DFT results

ZnO (F$\bar{4}$3m, #216), (001) biaxial strain, ε$_{∥}$ = +2.25%, ε$_{⊥}$ = 0
functional: rigid-ion Morse (force field)
energy relative to the unstrained structure: 10.80 meV/atom
average in-plane stress (tensile positive): 6.236 GPa

B$_{2}$NP (P3m1, #156), applied [11$\bar{2}$0]–[1$\bar{1}$00] shear of +5.4%
functional: PET-OMAD-S (machine-learned potential)
energy relative to the unstrained structure: 11.18 meV/atom
τ$_{shear}$: 7.129 GPa

C15 ZrMo$_{2}$, (001) in-plane biaxial strain of -2.4%
functional: PET-OMat-S (machine-learned potential)
energy relative to the unstrained structure: 14.88 meV/atom
average in-plane stress (tensile positive): -5.517 GPa

Zn2SSe (P3m1), -1.5% biaxial strain in the (0001) plane, other dimensions held
functional: PBE+D3(BJ)
energy relative to the unstrained structure: 5.731 meV/atom
average in-plane stress (tensile positive): -2.638 GPa

rutile SnO$_{2}$ (P4$_{2}$/mnm, #136), (001) in-plane biaxial strain of +3%
functional: GGA-PBEsol
energy relative to the unstrained structure: 17.63 meV/atom
average in-plane stress (tensile positive): 7.655 GPa

Mg2Si (Fm-3m), +3% uniaxial strain along [001], other dimensions held
functional: LAK
energy relative to the unstrained structure: 7.666 meV/atom
uniaxial stress σ (positive in tension): 3.841 GPa

LiBSiO$_{4}$ (I$\bar{4}$, #82), (001) in-plane biaxial strain of -0.8%
functional: GGA-PBEsol
energy relative to the unstrained structure: 0.730 meV/atom
average in-plane stress (tensile positive): -1.172 GPa

zinc-blende CdTe (F-43m), +1.5% biaxial strain in the (001) plane
functional: PET-OMat-S+D3(BJ) (machine-learned potential)
energy relative to the unstrained structure: 1.335 meV/atom
average in-plane stress (tensile positive): 0.472 GPa

hexagonal diamond Si (P63/mmc), +2.4% uniaxial strain along [11-20], other dimensions held
functional: GGA-PBEsol
energy relative to the unstrained structure: 6.334 meV/atom
uniaxial stress σ (positive in tension): 4.216 GPa

perovskite CsCdF3, -1% biaxial strain parallel to (001)
functional: rSCAN
energy relative to the unstrained structure: 1.967 meV/atom
average in-plane stress (tensile positive): -1.405 GPa

c-BP, -0.5% [111] uniaxial strain
functional: GFN1-xTB (tight binding)
energy relative to the unstrained structure: 0.332 meV/atom
uniaxial stress σ (positive in tension): -1.800 GPa

Ir, +3.6% [001] uniaxial strain
functional: MEAM (force field)
energy relative to the unstrained structure: 24.94 meV/atom
uniaxial stress σ (positive in tension): 15.77 GPa

B2 RuAl (Pm-3m), -1.6% uniaxial strain along [110]
functional: SevenNet-l3i5 (machine-learned potential)
energy relative to the unstrained structure: 1.773 meV/atom
uniaxial stress σ (positive in tension): -2.633 GPa

orthorhombic SiS$_{2}$ (Ibam, #72), (100) biaxial strain, ε$_{∥}$ = +2.4%, ε$_{⊥}$ = 0
functional: LDA
energy relative to the unstrained structure: 6.891 meV/atom
average in-plane stress (tensile positive): 1.962 GPa

B$_{2}$NAs (P$\bar{4}$m2, #115), (100) biaxial strain, ε$_{∥}$ = +2%, ε$_{⊥}$ = 0
functional: GGA-PBEsol
energy relative to the unstrained structure: 12.23 meV/atom
average in-plane stress (tensile positive): 10.09 GPa

ZnSe, (001) biaxial strain, ε$_{∥}$ = +2.25%, ε$_{⊥}$ = 0
functional: PET-MAD-S 1.6 (machine-learned potential)
energy relative to the unstrained structure: 9.217 meV/atom
average in-plane stress (tensile positive): 2.740 GPa

Li$_{3}$Sb (Fm$\bar{3}$m, #225), (001) in-plane biaxial strain of -0.8%
functional: CHGNet 0.3.0 (machine-learned potential)
energy relative to the unstrained structure: -0.254 meV/atom
average in-plane stress (tensile positive): 0.245 GPa

anti-CdI2-type Ta$_{2}$C, +3% [0001] uniaxial strain
functional: MACE-MPA-0 (machine-learned potential)
energy relative to the unstrained structure: 15.10 meV/atom
uniaxial stress σ (positive in tension): 11.33 GPa

diamond (C), (001) in-plane biaxial strain of -1%
functional: AIREBO (force field)
energy relative to the unstrained structure: 4.358 meV/atom
average in-plane stress (tensile positive): -12.64 GPa

magnesite (MgCO$_{3}$), (0001) in-plane biaxial strain of -0.5%
functional: PET-MAD-S 1.6+D3(BJ) (machine-learned potential)
energy relative to the unstrained structure: 0.446 meV/atom
average in-plane stress (tensile positive): -1.551 GPa

InGaN$_{2}$ (R3m, #160), -0.5% [0001] uniaxial strain
functional: PET-OMAD-S (machine-learned potential)
energy relative to the unstrained structure: 0.266 meV/atom
uniaxial stress σ (positive in tension): -1.287 GPa

rhombohedral GeTe, (0001) in-plane biaxial strain of +0.75%
functional: r²SCAN
energy relative to the unstrained structure: 0.837 meV/atom
average in-plane stress (tensile positive): 0.700 GPa

ferroelectric NaNO$_{2}$, (010) biaxial strain, ε$_{∥}$ = +1%, ε$_{⊥}$ = 0
functional: LDA
energy relative to the unstrained structure: 0.603 meV/atom
average in-plane stress (tensile positive): 0.771 GPa

tetragonal LaC2 (I4/mmm), +2% biaxial strain in the (001) plane
functional: SevenNet-0 (machine-learned potential)
energy relative to the unstrained structure: 8.091 meV/atom
average in-plane stress (tensile positive): 3.611 GPa